DFT results

Crystal  Symmetry  Case  Method  Remark  Energy relative to the most stable r2SCAN site (Cl with 6 Ni neighbors) excluding zero-point energy [eV]
Ni3Si  #221  interstitial Cl atom, secondary low-lying site, Cl bonded to 6 Ni, Ni sublattice distorted off its ideal sites, 1.15 Å from the nearest unrelaxed Ni site  RPBE on rescaled r2SCAN geometries  not checked against measurements; the small cell strains the interstitial, raising its energy  0.07